Computed values

Formula & Space group & Method & Result \\
\hline
La2 Ni2 Y1 & P4/mbm, No. 127 & r2SCAN meta-GGA & Drude plasma frequency 2.78 eV; root-mean-square Fermi velocity 2.72 ×10⁵ m/s; product of resistivity and mean free path 18.8 ×10⁻¹⁶ Ω m²; plasma frequency along the direction where it is lowest 2.54 eV; maximum plasma frequency 3.21 eV; product of resistivity and electron mean free path along the most favourable axis 14.9 ×10⁻¹⁶ Ω m² \\
In2 Se4 Sn1 & C2/m, No. 12 & r2SCAN+rVV10 & formation energy from the elements -0.6 eV/atom \\
Ba1 C2 Cs1 O6 & C2/c, No. 15 & r2SCAN meta-GGA & mean net atomic charge of Cs from Bader analysis 0.91 e; mean net atomic charge of Ba from Bader analysis 1.71 e; mean net atomic charge of C from Bader analysis 2.39 e; mean net atomic charge of O from Bader analysis -1.23 e \\
CaBi2O5 & C2/c & r2SCAN meta-GGA & energy separation ΔE to the next valence band 0.00 eV \\
Ru2 Ta1 Zn1 & P4/mmm, No. 123 & r2SCAN meta-GGA & calculated band-gap energy (incl. SOC) 0.00 eV \\
Gd1 Ir1 K2 O6 & Fm-3m, No. 225 & r2SCAN meta-GGA & real part ε1 of the complex permittivity for 633 nm light 5.7; Im(ε) at 633 nm 8.1 \\
RbAgPb2Cl7 & I-4m2 & r2SCAN+rVV10 & formation energy from the elements -1.3 eV/atom \\
Al1 Pt2 Y2 & C2/c, No. 15 & r2SCAN meta-GGA & ρλ figure of merit along the worst transport axis 24.4 ×10⁻¹⁶ Ω m² \\
Pt2 Ti4 Zn5 & P2/m, No. 10 & r2SCAN meta-GGA & cell volume per atom 16 Å3/atom \\
H4 N2 Te1 Zn1 & P21, No. 4 & r2SCAN+rVV10 & E_hull 134 meV per atom; atomization energy per atom 3.14 eV/atom; theoretical density 3.66 g/cm^3; heat of formation with spin-orbit effects included -0.244 eV/atom \\
Fe1 Ge2 Mn3 & Ibam, No. 72 & r2SCAN meta-GGA & ρλ figure of merit along the worst transport axis 61.3 ×10⁻¹⁶ Ω m² \\
Sc1 Se3 Y1 & Cmcm, No. 63 & r2SCAN meta-GGA & yttrium 4d occupation number per atom 1.8; scandium 3d occupation number per atom 1.6; selenium 4p occupation number per atom 4.7; centre of gravity of the occupied Se 4p states with respect to the top of the valence band -2.72 eV \\
As1 Pd1 Zr1 & P-62m, No. 189 & r2SCAN meta-GGA & imaginary part of the interband dielectric function at 0.5 eV 41; imaginary part of the interband dielectric function at 0.75 eV 23; imaginary part of the interband dielectric function at 1 eV 17; imaginary part of the interband dielectric function at 1.25 eV 21; imaginary part of the interband dielectric function at 1.5 eV 18; imaginary part of the interband dielectric function at 2 eV 18 \\
Br6 Pu1 Sr1 & R-3, No. 148 & r2SCAN+U & mean net atomic charge of Sr from Bader analysis 1.62 e; mean net atomic charge of Pu from Bader analysis 2.13 e; mean net atomic charge of Br from Bader analysis -0.63 e \\
C16H15ClN2O6 & P-1, No. 2 & r2SCAN+rVV10 & E_hull 310 meV per atom; atomization energy per atom 4.94 eV/atom; theoretical density 1.60 g/cm^3 \\
O12 Ru2 Y5 & C2/m, No. 12 & r2SCAN meta-GGA & modulus of rigidity (G) 79.4 GPa; Young's modulus of elasticity 206 GPa; Poisson's ratio 0.30; theoretical density 5.65 g/cm^3; bulk modulus B 172 GPa; Ranganathan–Ostoja-Starzewski anisotropy index 0.35 \\
ordered PbBr0.5Cl1.5 & P3m1, No. 156 & r2SCAN+rVV10 shifted to the HSE06 gap & refractive index at 589 nm (E ⊥ c) 2.19; index of refraction for c-polarized light (589 nm) 2.07 \\
Sr2Pt8As & Amm2 & r2SCAN meta-GGA & shortest Pt–As bond length 2.32 Å; distance between nearest platinum atoms 2.66 Å; shortest Sr–Pt bond length 3.10 Å \\
Mn2Cm3Sb3O14 & R-3m, No. 166 & r2SCAN+U & ⟨V_Bader⟩(Mn) 10.6 Å^3; mean Bader volume per curium atom 16.9 Å^3; ⟨V_Bader⟩(Sb) 9.0 Å^3; ⟨V_Bader⟩(O) 13.3 Å^3 \\
B2 Pt7 Sr3 & R-3m, No. 166 & r2SCAN meta-GGA & imaginary part of the interband dielectric function at 0.5 eV 45; imaginary part of the interband dielectric function at 0.75 eV 40; imaginary part of the interband dielectric function at 1 eV 47; imaginary part of the interband dielectric function at 1.25 eV 43; imaginary part of the interband dielectric function at 1.5 eV 31; imaginary part of the interband dielectric function at 2 eV 15 \\
Au3InTiTe4 & P-43m & r2SCAN+rVV10 & calculated direct band gap deformation potential ∂Eg,dir/∂ln V 3.33 eV; bulk modulus B 43.3 GPa \\
Ag2 F6 Ni1 Pd1 & P-1, No. 2 & r2SCAN+U & me* (11° from [1−10]) 5.4 m₀; me* (8° from [111]) 15 m₀; me* (11° from [10−1]) 26 m₀ \\
Ca1 Ga1 Pd2 & P63/mmc, No. 194 & r2SCAN meta-GGA & main component Vzz of the EFG tensor at Ca -2.65 ×10²¹ V/m²; electric field gradient asymmetry η at the calcium nucleus 0.00; magnitude of CQ(Ca) 2.61 MHz; highest-frequency Ca NQR line 0.559 MHz; main component Vzz of the EFG tensor at Pd 3.43 ×10²¹ V/m²; electric field gradient asymmetry η at the palladium nucleus 0.00 \\
Na3Y2TiTe6 & C2/m & r2SCAN+rVV10 & mean net atomic charge of Na from Bader analysis 0.85 e; mean net atomic charge of Y from Bader analysis 1.86 e; mean net atomic charge of Ti from Bader analysis 1.50 e; mean net atomic charge of Te from Bader analysis -1.30 e \\
ordered ScHf0.25Zr0.75 & Pmn21, No. 31 & r2SCAN meta-GGA & ρλ figure of merit along the worst transport axis 20.8 ×10⁻¹⁶ Ω m² \\
Bi3 O12 Sc1 Ti3 & Pc, No. 7 & r2SCAN meta-GGA & electron m* (∥ c) 1.4 m₀; electron effective mass along [010] 3.2 m₀ \\
La1 Li3 Se6 Sm2 & C2/m, No. 12 & r2SCAN meta-GGA & electron effective mass along [010] 0.46 m₀; electron effective mass in a direction tilted 9 degrees from the a axis 0.47 m₀; effective electron mass at 9° to the ab-plane normal 0.52 m₀ \\
Mg2GaAl9 & P4/mmm & r2SCAN meta-GGA & cell volume per atom 17 Å3/atom \\
Cu1 Sc1 Se3 Tl1 & P21/m, No. 11 & r2SCAN+rVV10 & imaginary part of the interband dielectric function at 0.5 eV 26; imaginary part of the interband dielectric function at 0.75 eV 9.3; imaginary part of the interband dielectric function at 1 eV 4.9; imaginary part of the interband dielectric function at 1.25 eV 2.9; imaginary part of the interband dielectric function at 1.5 eV 1.8; imaginary part of the interband dielectric function at 2 eV 2.0 \\
Bi1 Ni2 Te2 & P63/mmc, No. 194 & r2SCAN+rVV10 & imaginary part of the interband dielectric function at 3 eV 15; imaginary part of the interband dielectric function at 5 eV 8.1 \\
Mn3 Zr1 & R-3m, No. 166 & r2SCAN meta-GGA & ρλ figure of merit along the worst transport axis 43.5 ×10⁻¹⁶ Ω m² \\
Br1 Cs2 F6 Na1 & I4/mmm, No. 139 & r2SCAN meta-GGA & electron DOS mass mde 10 m₀; NC (300 K) 8e+20 cm⁻³; energy of the next conduction band above the lowest one 0.00 eV; mh 3.8 m₀; hole DOS effective mass 14 m₀; effective DOS Nv (T = 300 K) 1.3e+21 cm⁻³ \\